Within r2SCAN on HSE06 geometries, a pair made of an oxygen dopant on a carbon site and a gallium dopant on a silicon site in 4H-silicon carbide (4H polytype, charge 0, spin 1/2, on the hexagonal site of Si and the quasi-cubic site of C, about C1 symmetry, nucleus: Si with 4 C at 1.84 to 1.89 Å, 3.15 Å from the atom with the most spin) (remark: the isotropic part lacks core polarization) is found to have an isotropic part of the ²⁹Si hyperfine tensor of -78.8 MHz and a b(²⁹Si) (A∥ = a + 2b) of -1.58 MHz.